Within r2SCAN with the coupling to phonons, NbZrC₂ (R3̄m, no. 166) is found to have a Sommerfeld coefficient γ in r2SCAN, with any correction for spin-orbit coupling of 4.67 mJ/(mol K²). Sc3Te2Se2 (C2/m) was studied in Eliashberg theory (on r2SCAN's linear response, with PBEsol's spin-orbit correction), where its Sommerfeld coefficient γ in r2SCAN, with any correction for spin-orbit coupling equals 6.68 mJ/(mol K²), its superconducting temperature by anisotropic Eliashberg theory in r2SCAN, with any correction for spin-orbit coupling equals 0.0 K, its electron-phonon coupling λ equals 0.23, its superconducting temperature by isotropic Eliashberg theory equals 0.0 K, its product of λ and the phonons' mean square energy in r2SCAN, with any correction for spin-orbit coupling equals 91 meV² and its logarithmic mean energy of the phonons that couple in r2SCAN, with any correction for spin-orbit coupling equals 17.0 meV. Within r2SCAN with the coupling to phonons, ZnY₃S₂ (Immm, no. 71) is found to have a Sommerfeld coefficient γ in r2SCAN, with any correction for spin-orbit coupling of 7.91 mJ/(mol K²). AlGa₃Ti₂ (Cmmm, no. 65) was studied in r2SCAN with the coupling to phonons, where its Sommerfeld coefficient γ in r2SCAN, with any correction for spin-orbit coupling equals 6.05 mJ/(mol K²). EuGe2-type CaSi2 (P-3m1) was studied in r2SCAN with the coupling to phonons, where its Sommerfeld coefficient γ in r2SCAN, with any correction for spin-orbit coupling equals 1.34 mJ/(mol K²). Within r2SCAN with the coupling to phonons, Ti4C3O (R-3m) is found to have a Sommerfeld coefficient γ in r2SCAN, with any correction for spin-orbit coupling of 11.04 mJ/(mol K²). Within r2SCAN with the coupling to phonons, Cd₃Ni₂Dy₂ (Cmmm, no. 65) is found to have a Sommerfeld coefficient γ in r2SCAN, with any correction for spin-orbit coupling of 11.45 mJ/(mol K²). Within Eliashberg theory (on r2SCAN's linear response, with PBEsol's spin-orbit correction), Al₂ZnHf (P4/mmm, no. 123) is found to have a Sommerfeld coefficient γ in r2SCAN, with any correction for spin-orbit coupling of 2.61 mJ/(mol K²), a superconducting temperature by anisotropic Eliashberg theory in r2SCAN, with any correction for spin-orbit coupling of 0.0 K, an electron-phonon coupling λ of 0.19, a superconducting temperature by isotropic Eliashberg theory of 0.0 K, a product of λ and the phonons' mean square energy in r2SCAN, with any correction for spin-orbit coupling of 130 meV² and a logarithmic mean energy of the phonons that couple in r2SCAN, with any correction for spin-orbit coupling of 21.6 meV.